DFT results

With r²SCAN, we obtain for SnRu2Sc8 [Imm2] an average net Bader charge per Sc atom of 1.27 e, an average net Bader charge per Ru atom of -3.79 e and an average net Bader charge per Sn atom of -2.56 e.
With r2SCAN+U, we obtain for NaGdCoWO6 [P21] an average net Bader charge per Na atom of 0.89 e, an average net Bader charge per Gd atom of 2.18 e, an average net Bader charge per Co atom of 1.45 e, an average net Bader charge per W atom of 3.16 e and an average net Bader charge per O atom of -1.28 e.
Calculations on Ga2Ir2Y [P4/nmm] with r²SCAN yield an average net Bader charge per Y atom of 1.87 e, an average net Bader charge per Ir atom of -1.38 e and an average net Bader charge per Ga atom of 0.45 e.
With r²SCAN, we obtain for Ag5SnSe6 [C2/m] an average net Bader charge per Ag atom of 0.42 e, an average net Bader charge per Sn atom of 1.31 e and an average net Bader charge per Se atom of -0.57 e.
With r²SCAN, we obtain for Hf4Fe4Si7 [I4/mmm] an average net Bader charge per Hf atom of 1.43 e, an average net Bader charge per Fe atom of -0.31 e and an average net Bader charge per Si atom of -0.64 e.
With r2SCAN+rVV10, we obtain for Cs2KBi2Cl9 [P321] an average net Bader charge per Cs atom of 0.88 e, an average net Bader charge per K atom of 0.90 e, an average net Bader charge per Bi atom of 1.71 e and an average net Bader charge per Cl atom of -0.68 e.
With r²SCAN, we obtain for Ag5Pd7 [Pmm2] an average net Bader charge per Pd atom of -0.08 e and an average net Bader charge per Ag atom of 0.12 e.
With r²SCAN, we obtain for TlMgGd2 [Fm-3m] an average net Bader charge per Gd atom of 0.98 e, an average net Bader charge per Mg atom of -0.02 e and an average net Bader charge per Tl atom of -1.94 e.
With r²SCAN, we obtain for CuNiCaP2 [I-4m2] an average net Bader charge per Ca atom of 1.38 e, an average net Bader charge per Ni atom of 0.00 e, an average net Bader charge per Cu atom of 0.18 e and an average net Bader charge per P atom of -0.79 e.
Calculations on Zn4Rh2Mg3 [C2/m] with r²SCAN yield an average net Bader charge per Mg atom of 1.56 e, an average net Bader charge per Rh atom of -1.61 e and an average net Bader charge per Zn atom of -0.37 e.
With r²SCAN, we obtain for GdS2 [P2_1/c] an average net Bader charge per Gd atom of 1.93 e and an average net Bader charge per S atom of -0.97 e.
With r2SCAN+rVV10, we obtain for AuNa2Sb [Cmcm] an average net Bader charge per Na atom of 0.82 e, an average net Bader charge per Au atom of -0.71 e and an average net Bader charge per Sb atom of -0.92 e.
Calculations on CoZr2Sc [Pnma] with r²SCAN yield an average net Bader charge per Sc atom of 1.34 e, an average net Bader charge per Zr atom of 0.45 e and an average net Bader charge per Co atom of -2.24 e.
Calculations on Ni3ScLa2Ge4 [P-4m2] with r²SCAN yield an average net Bader charge per La atom of 1.52 e, an average net Bader charge per Sc atom of 1.51 e, an average net Bader charge per Ni atom of -0.51 e and an average net Bader charge per Ge atom of -0.75 e.
With r2SCAN+rVV10, we obtain for Pu2ScNa3Se6 [C2/m] an average net Bader charge per Na atom of 0.86 e, an average net Bader charge per Sc atom of 1.82 e, an average net Bader charge per Pu atom of 1.72 e and an average net Bader charge per Se atom of -1.31 e.
With r²SCAN, we obtain for Sn3Ba [R-3m] an average net Bader charge per Ba atom of 1.20 e and an average net Bader charge per Sn atom of -0.40 e.